Calculated properties

formula; space group; case; functional; remark; result
Cu3Al; Pmmn; -; DFT-r2SCAN; -; electronic DOS in a window of about ±0.4 eV centered on the Fermi energy 0.288 states/eV per atom
Cd4SSe2Te; I-42m; (100) surface, 9.2 Å film; DFT-HSE06; doubtful: the cell's symmetry or starting geometry may have kept it from a lower structure; CBM depth below vacuum 3.89 eV
Mg2Hg6SeSTe6; Pm; -; DFT-r2SCAN; -; atomic volume 32.7 A^3/atom
Ti2Mo5CrN8; P3m1; -; DFT-PBEsol; -; "electronic DOS in a window of about ±0.4 eV centered on the Fermi energy 0.515 states/eV per atom; spin polarization near EF 1.88 %; largest local magnetic moment (spin contribution) 0.190 Bohr magnetons"
Zr2TiNb3N6; P3m1; neutral Ti-on-Nb antisite (site 2 of 3), 48-atom cell; optB88-vdW; -; electronic DOS in a window of about ±0.4 eV centered on the Fermi energy 0.381 states/eV per atom
La2Sc2Bi2P; I4/mmm; (100) slab, thickness t = 12.1 Å; DFT-PBEsol; -; work function φ 3.28 eV
MgLa2Y; P4mm; (110) slab, thickness t = 5.2 Å; DFT-r2SCAN; -; "average nearest-neighbor distance 3.277 angstrom; distance between the top and bottom atomic planes of the slab 2.663 angstrom; minimum atomic pair distance r_min 3.158 angstrom"
LaYPdCu; F-43m; (110) surface, 10.0 Å film; DFT-r2SCAN; -; "average nearest-neighbor distance 2.858 angstrom; distance between the top and bottom atomic planes of the slab 8.248 angstrom; minimum atomic pair distance r_min 2.827 angstrom"
Cs2TaBr6; P-3m1; -; MS0; -; electronic DOS in a window of about ±0.2 eV centered on the Fermi energy 1.199 states/eV per atom
NiCu2Al2; -; (010)-cut slab, ~7 Å thick ({001} of the parent tetragonal lattice), outermost Al replaced by Ga; DFT-HSE06; -; work function φ 4.45 eV
Co2PtNi3; Amm2; (010) slab, thickness t = 3.9 Å; optPBE-vdW; -; net magnetic moment μ 1.09 Bohr magnetons per atom
Sc5Ni4Zn; P4/mmm; (101) slab, thickness t = 12.4 Å; TASK; doubtful; electronic DOS in a window of about ±0.2 eV centered on the Fermi energy 0.669 states/eV per atom
VCu2; I4/mmm; (001) slab, thickness t = 11.3 Å; HISS; doubtful: it includes the strain energy of another functional's geometry; surface energy per unit area 1.59 J/m²
IrNiCu2; P4mm; (110) slab, thickness t = 9.2 Å; HSE12s; doubtful: it includes the strain energy of another functional's geometry; surface energy per unit area 2.00 J/m²
CsRb3Cu2As2; Pm; -; DD-r2SCANH; -; "calculated width of the largest electronic gap close to EF 2.017 eV; calculated gap between the highest occupied and lowest unoccupied levels 2.017 eV"
VPt7; I4/mmm; (100) slab, thickness t = 9.7 Å; DFT-HSE06; doubtful; work function φ 5.41 eV